DFT results

When Lu2ZnHfO6 (space group P2_1/c) is calculated with r2SCANh, the mean atomic volume is 11.9 Å³ per atom.

When LaPt2AlSn (space group P4/nmm) is calculated with DFT (r2SCAN), the mean atomic volume is 21.2 Å³ per atom.

We ran DFT-PBE on Li5Mg2Rh2As3 (space group P3m1) and found that its mean atomic volume is 14.7 Å³ per atom.

We ran r2SCAN+rVV10 on Tl4Ba3Se5 (space group R-3m) and found that its mean atomic volume is 34.9 Å³ per atom.